First-principles data

GaAu11La in #12 by DFT (r2SCAN) => ρλ figure of merit along the worst transport axis 23.5 ×10⁻¹⁶ Ω m²
LaRhPdP2 in P4/nmm by DFT (r2SCAN) => ρλ figure of merit along the worst transport axis 40.5 ×10⁻¹⁶ Ω m²
Al3Ca2Ge in #166 by DFT (r2SCAN) => ρλ figure of merit along the worst transport axis 16.1 ×10⁻¹⁶ Ω m²
Al4PdRhSr2 in #38 by DFT (r2SCAN) => ρλ figure of merit along the worst transport axis 24.5 ×10⁻¹⁶ Ω m²
Ir3Rh4Fe2 in #12 by DFT (r2SCAN) => ρλ figure of merit along the worst transport axis 15.5 ×10⁻¹⁶ Ω m²
Cu2Pt8Co in #12 by DFT (r2SCAN) => ρλ figure of merit along the worst transport axis 16.8 ×10⁻¹⁶ Ω m², spin polarization of the current 6 %
MgSr in #12 by DFT (r2SCAN) => ρλ figure of merit along the worst transport axis 20.1 ×10⁻¹⁶ Ω m²
Zn6AgPt2 in #12 by DFT (r2SCAN) => ρλ figure of merit along the worst transport axis 12.2 ×10⁻¹⁶ Ω m²
Ag4Mg2ScY in #166 by DFT (r2SCAN) => ρλ figure of merit along the worst transport axis 13.0 ×10⁻¹⁶ Ω m²
Sn3Au2Sr2 in #63 by DFT (r2SCAN) => ρλ figure of merit along the worst transport axis 43.8 ×10⁻¹⁶ Ω m²
Y2Rh3Ga9 in Cmcm by DFT (r2SCAN) => ρλ figure of merit along the worst transport axis 39.0 ×10⁻¹⁶ Ω m²
BaCeNiSe4 in P21/m by r²SCAN+rVV10 => ρλ figure of merit along the worst transport axis 773 ×10⁻¹⁶ Ω m²
La3Ge4Si2 in #12 by DFT (r2SCAN) => ρλ figure of merit along the worst transport axis 23.3 ×10⁻¹⁶ Ω m²
Al4Ga3Nb2 in #12 by DFT (r2SCAN) => ρλ figure of merit along the worst transport axis 29.7 ×10⁻¹⁶ Ω m²
Rh2RuCo in #47 by DFT (r2SCAN) => ρλ figure of merit along the worst transport axis 11.2 ×10⁻¹⁶ Ω m²
Zr2IrCu in Pmc21 by DFT (r2SCAN) => ρλ figure of merit along the worst transport axis 29.9 ×10⁻¹⁶ Ω m²
Co3Sn2Se2 in R-3m by DFT (r2SCAN) => ρλ figure of merit along the worst transport axis 56.4 ×10⁻¹⁶ Ω m², spin polarization of the current 100 %
Ir2RuHf3 in #65 by DFT (r2SCAN) => ρλ figure of merit along the worst transport axis 17.5 ×10⁻¹⁶ Ω m², spin polarization of the current 20 %
Mg2GeBi in #160 by r²SCAN+rVV10 => ρλ figure of merit along the worst transport axis 24.2 ×10⁻¹⁶ Ω m²
La3Ir3Si in C2/m by DFT (r2SCAN) => ρλ figure of merit along the worst transport axis 50.6 ×10⁻¹⁶ Ω m²
In2PtPdCa in #129 by DFT (r2SCAN) => ρλ figure of merit along the worst transport axis 25.3 ×10⁻¹⁶ Ω m²
IrSrSi2 in #63 by DFT (r2SCAN) => ρλ figure of merit along the worst transport axis 35.1 ×10⁻¹⁶ Ω m²
InFe8Ta3 in #156 by DFT (r2SCAN) => ρλ figure of merit along the worst transport axis 23.7 ×10⁻¹⁶ Ω m², spin polarization of the current -12 %
Zr5RhZn4 in P4/mmm by DFT (r2SCAN) => ρλ figure of merit along the worst transport axis 41.3 ×10⁻¹⁶ Ω m²